First-principles data

Crystal & Symmetry & Case & Theory & Remark & Work function Φ [eV] \\
\hline
Pt5Cu & Cmmm & (010) surface, 5.8 Å film & BEEF-vdW & - & 5.9 \\
Hf$_{6}$ZnSn$_{2}$ & - & (10$\bar{1}$0)-cut slab, about 13 Å thick (on the ordered crystal's own axes), with Pb for the outermost Sn & HSEsol & - & 4.1 \\
Ba2AuO4 & I4/mmm & (001) surface, 19.3 Å film & HSE06 & doubtful & 3.1 \\
Zr$_{2}$ZnAl & - & (100)-cut slab, about 11 Å thick ({110} on the underlying tetragonal axes), with In for the outermost Al & AM05 & - & 3.4 \\